Computed values

ordered In0.2Al0.8P0.8Sb0.2 (R3m), +3% uniaxial strain along [11-20], other dimensions held by r2SCAN meta-GGA => energy relative to the unstrained cell 8.651 meV/atom, uniaxial stress, positive in tension 3.891 GPa
zinc-blende ZnS (F-43m), -0.5% biaxial strain in the (111) plane by r2SCAN meta-GGA => energy relative to the unstrained cell 0.558 meV/atom, mean in-plane stress, positive in tension -0.804 GPa
ZnAl4As4S (R3m), +2.4% biaxial strain in the (0001) plane, other dimensions held by r2SCAN meta-GGA => energy relative to the unstrained cell 14.08 meV/atom, mean in-plane stress, positive in tension 4.000 GPa
orthorhombic LaInO3, -1.5% uniaxial strain along [100] by GGA-PBEsol => energy relative to the unstrained cell 1.472 meV/atom, uniaxial stress, positive in tension -2.225 GPa